DFT results

According to r2SCAN+rVV10, KNi(N2HS2)(CN)2 (P21/c) has an E_form of -0.05 eV per atom.
According to r2SCAN+rVV10, ZnCs4O3 (P21/c) has an E_form of -1.42 eV per atom.
At the r2SCAN+U level, WTlNaF6 (P-31c) shows an E_form of -2.64 eV per atom.
At the r2SCAN+rVV10 level, PaHo3K3S8 (R-3m) shows an E_form of -2.13 eV per atom.
At the r2SCAN meta-GGA level, UHo2O6 (Immm) shows an E_form of -3.78 eV per atom.
At the r2SCAN meta-GGA level, AcHfIrO6 (P312) shows an E_form of -2.59 eV per atom.
At the r2SCAN meta-GGA level, Rb2ScSi4O10F (P21/m) shows an E_form of -3.12 eV per atom.
At the r2SCAN meta-GGA level, Sr2NiAgP2 (P-6m2) shows an E_form of -0.85 eV per atom.
At the r2SCAN meta-GGA level, Pt4RhRu4 (I4/mmm) shows an E_form of -0.03 eV per atom.
At the r2SCAN meta-GGA level, TlCs2SbF6 (R3) shows an E_form of -2.59 eV per atom.
According to r2SCAN meta-GGA, AlMgBa (C2/m) has an E_form of -0.12 eV per atom.
According to r2SCAN meta-GGA, Pt2CuIn4 (R-3m) has an E_form of -0.41 eV per atom.